Computed values

With HSE06+D3, we obtain for NaBiO2 [Pm] a theoretical band gap of 0.64 eV.

With DFT (r2SCAN), we obtain for Ca4Pd3 [P6/mmm] a theoretical band gap of 0.00 eV.

Calculations on Ba2SnP4 [I-42d] with DD-r2SCANH with spin-orbit coupling yield a theoretical band gap of 1.40 eV.

Calculations on rutile (titanium dioxide) with hybrid DFT (HSE06) yield a theoretical band gap of 3.38 eV. When TiO2 (P42/mnm) is measured, the band gap is 3.05 eV (rutile, approximate).

Calculations on NaCrSe2 [R-3m] with r2SCAN+rVV10 yield a theoretical band gap of 1.09 eV.

Calculations on Sc2MgH6 [P-3m1] with DFT (r2SCAN) yield a theoretical band gap of 0.00 eV.

With hybrid DFT (HSE06), we obtain for Li(NH3)Br [Pmn21] a theoretical band gap of 5.82 eV.

With hybrid DFT (HSE06), we obtain for CsMgTaO4 [I-4] a theoretical band gap of 5.70 eV.